DFT results

According to DFT-LDA, the (100) surface plane of Ca2MoO5 (C2, No. 5) (4.3 Å thick layer) has an electron affinity of 2.56 eV. According to vdW-DF, the (110) surface plane of ordered Sr0.8Ca0.2O (I4/m, No. 87) (5.6 Å thick layer) has an electron affinity of 0.62 eV. According to DFT (PBEsol), the (010) surface plane of ordered K0.6Na0.4I (Immm, No. 71) (3.4 Å thick layer) has an electron affinity of 1.82 eV. According to DFT (r2SCAN), the (010) surface of LaPTe (Pnma) (4.0 Å film) has an electron affinity of 4.52 eV. At the hybrid DFT (HSE06) level, an atomically thin sheet of ZrI2 shows an electron affinity of 3.62 eV. According to DFT-LDA, an atomically thin sheet of In3Ga3S2Te4 (Cm, No. 8) (1-layer) has an electron affinity of 4.14 eV. At the PBEsol+D3(BJ) level, the (100) surface plane of MgCd2SSe2 (Imm2, No. 44) (12.6 Å thick layer) shows an electron affinity of 4.27 eV. According to DFT (PBEsol), the (001) surface plane of Zr2TiO6 (P42/mnm, No. 136) (14.1 Å thick layer) has an electron affinity of 2.09 eV. According to MVS, an atomically thin sheet of SiSbSe3 (R-3, No. 148) (2-layer stack) has an electron affinity of 3.92 eV. According to DFT (PBEsol), the (10-10) surface plane of Cd6S2Se3Te (P31m, No. 157) (6.4 Å thick layer) has an electron affinity of 3.95 eV. According to r2SCAN+rVV10, the (001) surface plane of LaCrS3 (Pnma, No. 62) (19.4 Å thick layer) has an electron affinity of 4.28 eV. At the HISS level, an atomically thin sheet of CdI2 (R-3m, No. 166) (4-layer stack) shows an electron affinity of 3.61 eV. According to DFT-LDA, the (010) surface plane of YO2 (C2/m, No. 12) (5.6 Å thick layer) has an electron affinity of 1.79 eV. At the r2SCAN+D3(BJ) level, the (110) surface plane of AgAlO2 (I-42d, No. 122) (8.7 Å thick layer) shows an electron affinity of 4.53 eV. At the DFT (r2SCAN) level, the (11-20) surface plane of ordered In0.5Ga0.5P (R-3m, No. 166) (4.0 Å thick layer) shows an electron affinity of 4.19 eV. At the r2SCAN-L level, an atomically thin sheet of TaMoReSe6 shows an electron affinity of 4.16 eV. At the vdW-DF-cx level, the (101) surface plane of LaAgF4 (P4/mmm, No. 123) (13.2 Å thick layer) shows an electron affinity of 3.28 eV. According to DFT (PBEsol), a (101) film of Ra2TeH2 (about 8 Å thick (on the ordered crystal's own axes)) has an electron affinity of 0.85 eV. At the HSE06+D3(BJ) level, an atomically thin sheet of AsP (P21/m, No. 11) (4-layer stack) shows an electron affinity of 4.30 eV. At the DFT (PBEsol) level, the (11-20) surface plane of HgSbAs (P3m1, No. 156) (9.9 Å thick layer) shows an electron affinity of 3.72 eV. According to HSE03, an atomically thin sheet of AsSe2 (C2, No. 5) (2-layer stack) (remark: doubtful) has an electron affinity of 3.47 eV. At the hybrid DFT (HSE06) level, the (100) surface plane of AlB2PAs2 (Imm2, No. 44) (5.3 Å thick layer) shows an electron affinity of 5.54 eV. At the DFT (PBEsol) level, the (11-20) surface plane of Ga4BAs4Sb (R3m, No. 160) (7.9 Å thick layer) shows an electron affinity of 4.16 eV. According to r2SCAN+rVV10, the (11-20) surface plane of NiPtO3 (R-3, No. 148) (10.3 Å thick layer) (remark: not the ground state) has an electron affinity of 6.36 eV. According to TASK, the (010) surface plane of SrTeO4 (P2/c, No. 13) (18.1 Å thick layer) has an electron affinity of 2.21 eV. At the DFT (r2SCAN) level, the (001) surface plane of CsAuSe3 (C2/c, No. 15) (10.6 Å thick layer) shows an electron affinity of 3.35 eV. At the HSE12s level, Au replacing Cu in a sheet of Cu2SnCl6 (on 1 of 8 sublattice sites) shows an electron affinity of 4.46 eV. According to r2SCAN+D3(BJ)-ATM, the (11-20) surface plane of CdS (R3m, No. 160) (8.2 Å thick layer) has an electron affinity of 4.12 eV. Measurements on CdS (P63mc) find an electron affinity of 4.5 eV (n-type). At the N12-SX level, the (010) surface plane of ordered Cd0.2Zn0.8Se0.6Te0.4 (Imm2, No. 44) (6.3 Å thick layer) shows an electron affinity of 3.27 eV. According to N12, the (100) surface of Mg2HgZnSe4 (I-42m) (5.9 Å film) has an electron affinity of 4.50 eV. At the HISS+SOC level, an atomically thin sheet of AsNbO4 (P-1, No. 2) (1-layer) shows an electron affinity of 2.78 eV. According to optB86b-vdW, an atomically thin sheet of HfSn4SSe9 (remark: doubtful) has an electron affinity of 5.70 eV.